When Al on the Hf site next to Si on the Hf site in monoclinic hafnium oxide (space group #14) (charge -1, atom: Al with 6 O at 1.85 to 2.01 Å, part of the defect) is calculated with HSE06 ΔSCF on r2SCAN geometries (remark: such values missed their lab check, which had only other elements), the Al 2p core-level binding energy shift relative to substitutional Al on the Hf site in charge state -1 is -0.20 eV.

We ran optB86b-vdW on r2SCAN geometries on vacancy-mediated migration of Ti in ditungsten carbide (space group #162) (occupying the W lattice site, associated with a missing W atom) (remark: the same calculation in r2SCAN missed its lab check) and found that its Q at fixed vacancy concentration is 2.94 eV.

We ran r2SCAN-D4//ωB97X-D3(BJ) on the gas-phase ion-pair dissociation e⁻ + CrO2I2 → CrO2I⁻ + I⁺ + e⁻ (remark: not checked against measurements; the double hybrid and the other functionals disagree; includes a large, rough spin-orbit shift) and found that its thermochemical reaction threshold ΔE(0 K) is 9.34 eV.

We ran DFT-r2SCAN on Ir (fcc) GB Σ9 (552)/(-1-12) (asymmetric tilt about [1-10]) (remark: this method missed its lab check) and found that its grain boundary energy is 1.434 J/m² and its excess volume per unit area is 0.29 Å.

We ran rev-vdW-DF2//r2SCAN+rVV10 on the etch step (*Si)3SiH + HF(g) + NH3(g) → (*Si)3SiF + H2(g) + NH3(g) (HF replacing H, with NH3 as the proton's relay) on Si(111), with one H on each top Si atom (1.15 nm² cell) (remark: r2SCAN+rVV10 missed its lab check on barriers) and found that its ΔE‡ relative to the adsorbed state is 0.68 eV, its ΔE_TS (relative to the separated reactants) is -0.14 eV and its transition-state energy relative to the adsorbed products is 1.06 eV.

When W-site Mg in amorphous W2N (average over sites) is calculated with PBEsol on r2SCAN geometries (remark: not checked against measurements; a learned potential made the glass), the substitutional formation energy referenced to bulk Mg and bulk W is 0.60 eV.

We ran one-shot HSE06 on r2SCAN+rVV10 orbitals and geometries on a free-standing (112) film of 8 cation layers cut from tetragonal (P42/nmc) Hf0.5Zr0.5O2 (indexed on a 3.6 × 3.6 × 5.2 Å cell, Hf and Zr in alternate planes, with 1 × (O replaced by 2 F) on each face per 37 Å² cell) (remark: not checked against measurements; the film left that phase as it relaxed, and what it became depends on the search; the k-mesh can miss a band edge) and found that its E_vac − E_VBM averaged over both surfaces is 8.93 eV, its electron affinity E_vac − E_C (avg. of both sides) is 3.23 eV and its calculated electronic band gap (counting any surface states) is 5.70 eV.

When an O atom (bonded to 3 Ga; 3.71 Å from the defect) at an O vacancy holding one H (charge -1; as H on metal; the missing O was bonded to 1 In, 1 Ga and 2 Zn; nearest metals Ga at 1.7 Å, Zn at 1.9 Å, In at 2.4 Å, Zn at 2.5 Å and Ga at 3.5 Å) in non-crystalline InGaZnO4 formed by cooling at 3 kelvin per picosecond is calculated with HSE06 on r2SCAN geometries (remark: such values missed their lab check; a learned potential made the glass; it may ionize in a larger cell; metals trap two of the electrons, and in HSE06 such forms are almost never as stable as charge +1), the ¹⁷O QCC (C_Q) is 4.34 MHz.

When atomic F adsorbed on Ni/Si-terminated NiSi(010) (axes b < a < c) is calculated with rev-vdW-DF2 (remark: this method missed its lab check on binding energies), the adsorption free energy in the harmonic approximation at 200 °C and 10 Pa is -4.45 eV, the adsorption free energy in the harmonic approximation at 300 °C and 10 Pa is -4.24 eV and the adsorption free energy in the harmonic approximation at 400 °C and 10 Pa is -4.03 eV.

We ran DFT-PBEsol on F_O in the TiN(001)/a-ZrO2/TiN(001) stack (2.0 angstrom from the electrode's outer atomic plane at interface no. 1, bonding partners 1 Ti and 3 Zr, 8.6×10¹³ per square centimetre) (remark: one site in one model; includes another atom's leaving its site; includes a wider rearrangement of the stack; not checked against measurements) and found that its E_f at the electrode's E_F (F2 and O2 molecule references) is -0.63 eV.

We ran PBE0-D3(BJ)//ωB97X-D3(BJ) on the gas-phase dissociative electron attachment e⁻ + GaH2Me → GaHMe + H⁻ (remark: not checked against measurements) and found that its thermochemical reaction threshold ΔE(0 K) is 2.70 eV.

We ran ωB97M-V/SMD//B3LYP-D4 with 12 explicit outer waters on aqueous [MoOF5]²⁻ (octahedral, doublet) and found that its net intrinsic atomic orbital charge of the outer-sphere water molecules is -0.32 e.